Simulation summary

r²SCAN+D4 predicts that Cs2InGaSe4 (C2, no. 5) has a ⟨ε_∞⟩ of 4.136 and a mean long-wavelength refractive index of 2.034.
r²SCAN+D3(BJ)-ATM gives Sr2Sn3O8 (C2/m, no. 12) a ⟨ε_∞⟩ of 3.412 and a mean long-wavelength refractive index of 1.847.
HLE16 predicts that Lu2CN2O2 (P6_3/mmc, no. 194) has a ⟨ε_∞⟩ of 3.475, a mean long-wavelength refractive index of 1.864 and a n_e − n_o of 0.307.
r²SCAN+D3(BJ)-ATM predicts that BaSrI2Cl2 (R3m, no. 160) has a ⟨ε_∞⟩ of 3.174, a mean long-wavelength refractive index of 1.782 and a n_e − n_o of -0.004.
PBEsol gives LiCdInSe3 (Cm, no. 8) ((001) plane strained biaxially by +2.4%) (remark: doubtful) a ⟨ε_∞⟩ of 6.756 and a mean long-wavelength refractive index of 2.599.
r²SCAN+D3(BJ) predicts that BeAlSiPN2 (Cc, no. 9) has a ⟨ε_∞⟩ of 6.393 and a mean long-wavelength refractive index of 2.528.
r²SCAN+D3(BJ)-ATM predicts that Sc4La3BiO12 (P1, no. 1) ((001) plane strained biaxially by -1%) has a ⟨ε_∞⟩ of 4.888 and a mean long-wavelength refractive index of 2.211.
r²SCAN+D3(BJ) gives AlGa2SbO7 (Cm, no. 8) a ⟨ε_∞⟩ of 3.634 and a mean long-wavelength refractive index of 1.906.
PBEsol predicts that InAl6Sb7 (R3m, no. 160) (remark: doubtful) has a ⟨ε_∞⟩ of 12.53 and a mean long-wavelength refractive index of 3.539.
PBEsol predicts that KSr2AsO (P4/mmm, no. 123) (remark: doubtful) has a ⟨ε_∞⟩ of 8.885 and a mean long-wavelength refractive index of 2.981.
AK13 predicts that BaB2HfO6 (R-3, no. 148) has a ⟨ε_∞⟩ of 3.016, a mean long-wavelength refractive index of 1.737 and a n_e − n_o of -0.140.
r²SCAN+D3(BJ) gives RbHgBiF6 (P312) a ⟨ε_∞⟩ of 2.367, a mean long-wavelength refractive index of 1.538 and a n_e − n_o of -0.163.
PBEsol predicts that Na3LiSr2O4 (Cm, no. 8) has a ⟨ε_∞⟩ of 3.427 and a mean long-wavelength refractive index of 1.851.
r²SCAN+D3(BJ)-ATM predicts that B6AsP3Sb2 (P1, no. 1) (remark: doubtful) has a ⟨ε_∞⟩ of 9.870 and a mean long-wavelength refractive index of 3.142.
r²SCAN predicts that orthorhombic yttrium indium oxide has a ⟨ε_∞⟩ of 4.222 and a mean long-wavelength refractive index of 2.055.
PBEsol gives KNaAsH (P3m1, no. 156) (remark: doubtful) a ⟨ε_∞⟩ of 5.630 and a mean long-wavelength refractive index of 2.373.